{"formula": "Pnma SrTa2O6(101) on a P6_3mc ZnS(10-10) [4H polytype] substrate", "xc": "r²SCAN+rVV10 with HSE06 band edges", "valence band discontinuity ΔEv (positive if higher in the film) [eV]": -1.50, "conduction band discontinuity ΔEc (positive if higher in the film) [eV]": -0.138}
{"formula": "P6_3/mmc MoS2(0001) on a P6_3mc BeO(0001)A substrate", "xc": "r²SCAN+rVV10 with HSE06 band edges", "valence band discontinuity ΔEv (positive if higher in the film) [eV]": 1.75, "conduction band discontinuity ΔEc (positive if higher in the film) [eV]": -6.40}